[r2SCAN] Bi3Sc5 (space group Pnma, orthorhombic) (remark: the magnetic order is undecided): net magnetization = 0.2 μ_B/atom
[r2SCAN] BCMn2Sc (space group Cmcm, orthorhombic) (remark: the magnetic order is undecided): net magnetization = 0.0 μ_B/atom